Within DFT-r2SCAN, ZnK4Sb2 in R-3m, no. 166 (ε_biax = +1% in the (10-10) plane) is found to have an out-of-plane strain normal to (10-10) of -0.541 %.
Zn5S3SeTe in R3m (+1.5% biaxial strain in the (10-10) plane) was studied in DFT-r2SCAN, where its out-of-plane strain normal to (10-10) equals -1.135 %.
Ti6SeO5 in P-62m, no. 189 (ε_biax = -2% in the (10-10) plane) was studied in DFT-r2SCAN, where its out-of-plane strain normal to (10-10) equals 1.435 %.